First-principles data

We ran HSE06 on MnAu₁₄Ge (Amm2) and found that its density of states within about 0.4 eV of the Fermi level is 0.297 states/eV per atom, its spin polarisation near the Fermi level is -1.54 % and its largest spin moment on one atom is 4.539 μB.
We ran rev-vdW-DF2 on S-site I (IS) (site 3 of 8) in NbSn₃S₈ (P3m1) (1 of 24 replaced) and found that its density of states within about 0.4 eV of the Fermi level is 0.302 states/eV per atom.
We ran HSE06 on neutral vanadium on the Sb site in Hf₆VSb₂ (P31m) (calculated in a cell of 27 atoms) and found that its density of states within about 0.4 eV of the Fermi level is 0.606 states/eV per atom.
When the neutral Se vacancy (VSe) in YScAsSe (R3m) (calculated in a cell of 52 atoms) is calculated with HISS, the density of states within about 0.4 eV of the Fermi level is 0.415 states/eV per atom.
We ran PBEsol on PdIn3 (Cmcm) and found that its density of states within about 0.4 eV of the Fermi level is 0.334 states/eV per atom.
When Ir-site Pt (PtIr) in MgIrZn₂ (I4/mmm) (1 of 9 replaced) is calculated with PBEsol, the density of states within about 0.4 eV of the Fermi level is 0.341 states/eV per atom.
We ran HSE06 on Lu substituting for Sc in BaScAu (P4/nmm) (1 in 8) and found that its density of states within about 0.4 eV of the Fermi level is 1.096 states/eV per atom.
When the neutral C vacancy (VC) (next to 1 Ta and 5 Ti) in TaTi₃C₄ (Cmmm) (calculated in a cell of 48 atoms) is calculated with MS-PBEl, the density of states within about 0.4 eV of the Fermi level is 0.224 states/eV per atom.